DFT results

| crystal | space group | system | method | remark | result |
|---|---|---|---|---|---|
| ZrNb2W3 | P4/mmm | on the lattice of MoNb2W3 | HSE | without LO-TO splitting | highest-frequency Γ mode without LO–TO splitting 271 cm⁻¹ |
| monoclinic SiP (silicon monophosphide) | #12 | uniaxial strain ∥ [010]: -1.5% | r²SCAN+D3(BJ) | - | wavenumber of the lowest-lying optical phonon at the Brillouin zone centre (negative if imaginary) 98.80 cm⁻¹ |
| trigonal Li3Ta2BiO9 | #164 | - | r²SCAN | - | calculated bandgap 2.3 eV |
| In2Ge2ScGaSe6 | C2 | - | r²SCAN | - | formation energy -0.6 eV per atom |
| orthorhombic Re2S2TeSe | #44 | - | WC | - | calculated bandgap 0.0 eV |
| CsRbSn2O3 | R-3m | -1.6% biaxial strain in the (10-10) plane | HSE | - | c-axis length 16.07 Å; mass density 4.816 g/cm³; mean NN distance 2.349 Å; shortest bond length from Sn to its first coordination sphere 2.040 Å; longest Sn bond length in the first coordination shell 2.053 Å; strain along the (10-10) plane normal 0.555 % |
| trigonal BaMnZnF6 | #149 | - | M05-2X | - | maximum spin magnetic moment on a single atom 4.633 μ_B |
| Rb2Sc2F4Br3Cl | I4mm | -4.5% biaxial strain in the (001) plane, other dimensions held | LDA | - | energy relative to the unstrained structure 53.44 meV per atom; direction-averaged in-plane stress σip (positive for tension) -9.172 GPa |